Computed values

Task: estimate the HSE06 result for RbPrCdS3 (Cmcm).
Answer: maximum phonon frequency ω_max at Γ (HSE06, no NAC) 294 1/cm, HSE06 integrated intensity of the strongest infrared band 737 km/mol per formula unit, total IR intensity per unit volume (HSE06) 10.57 km/mol per Å³, HSE06 intensity of the strongest IR band as a share of the total IR intensity 39 % and ν (strongest IR line, HSE06) 159 1/cm